First-principles data

crystal; symmetry; case; method; result
NaZnSb; P4/nmm; element: Zn; r²SCAN+rVV10; "electric field gradient V_zz at the Zn site -1.51 10²¹ V/m²; field-gradient asymmetry (V_xx − V_yy)/V_zz at the Zn nucleus 0.00; ⁶⁷Zn QCC 4.45 MHz; highest ⁶⁷Zn NQR frequency 1.33 MHz"
ZnZr₂N₃; R3m; -; r²SCAN+rVV10; "electric field gradient V_zz at the Zn site -7.86 10²¹ V/m²; field-gradient asymmetry (V_xx − V_yy)/V_zz at the Zn nucleus 0.00; highest ⁶⁷Zn NQR frequency 6.96 MHz; ⁶⁷Zn QCC 23.18 MHz"